Computed values

Compound & Symmetry & Case & Method & Remark & Result & measured \\
\hline
YSc3Al2N6 & No. 10 & - & rVV10 & - & formation energy -1.56 eV/atom & - \\
In3GaAs4 & P-4m2 & - & r2SCAN & - & density 5.487 g/cm³; mean distance to the nearest neighbour 2.582 Å; lattice constant a 4.243 Å; lattice constant c 12.00 Å; mean distance from the As site to its 4 nearest neighbours 2.599 Å & - \\
C3BrN & P21/m & - & PBEsol+D3 & - & volume 16.4 Å³/atom & - \\
paramontroseite vanadium dioxide & - & -2.4% biaxial strain in the (010) plane & PBEsol & - & density of states within about 0.4 eV of the Fermi level 0.516 states/eV per atom; spin polarisation near the Fermi level 83.60 %; largest spin moment on one atom 0.830 μB; energy relative to the unstrained cell 6.515 meV/atom; mean in-plane stress, positive in tension -4.374 GPa & - \\
In4Al2As3Sb3 & No. 156 & on the lattice of In4Al2P3Sb3 & MACE-MPA-0 (machine-learned potential) & without LO-TO splitting & highest zone-center phonon frequency 346 cm-1 & - \\
gallium(III) telluride & No. 166 & - & HSE06 & - & calculated band gap 0.00 eV & Ga2Te3 (defect zincblende, F-43m): band gap = 1.35 eV \\
NbNi4Ga & No. 12 & -2% biaxial strain in the (010) plane & r2SCAN & - & lattice constant a 8.105 Å; lattice constant b 3.548 Å; lattice constant c 5.302 Å; density 9.151 g/cm³; mean distance to the nearest neighbour 2.538 Å; shortest distance from Ni to its first shell of neighbours 2.532 Å & - \\
Mg2Pd2Al & Immm & - & r2SCAN & without LO-TO splitting & highest zone-center phonon frequency 371 cm-1 & - \\